Simulation summary

* the gas-phase reaction Ru(cymene) + Si(OH)(NH2)3 → RuH(OSi(NH2)3)(cymene), second reactant: a molecular model of a silanol on nitride; surface modeled: silicon nitride; cymene: p-cymene: PBE0-D3(BJ)//ωB97X-D3(BJ) (ωB97X-V for some structures) (remark: not checked against measurements; another of the model's groups binds in the highest saddle, which may lie too low) activation enthalpy at 298 K (from separated reactants, singlet path) -84.6 kJ/mol
* the gas-phase abstraction Ir(acac)(CO)2 + H → Ir(CH3C(O)CHC(CH2)O)(CO)2 + H2, acac: acetylacetonate: ωB97M-V//ωB97X-D3(BJ) (remark: this method missed its lab check on activation energies) activation enthalpy at 298 K (from separated reactants, doublet path) 30.2 kJ/mol
* gas-phase reaction CoCp(CO) + Si(OH)(OSiH3)3 → CoH(OSi(OSiH3)3)Cp(CO), second reactant: a molecular model of a lone silanol; surface modeled: silica: PBE0-D3(BJ)//ωB97X-D3(BJ) (remark: not checked against measurements) activation enthalpy at 298 K (from separated reactants, triplet path) 108.0 kJ/mol
* gas-phase silylation Si(CH3)3(N(CH3)2) + Si2H6 → CH3Si(CH3)2SiH3 + SiH3N(CH3)2: PBE0-D3(BJ)//ωB97X-D3(BJ) (remark: not checked against measurements) activation enthalpy at 298 K (from separated reactants, singlet path) 166.9 kJ/mol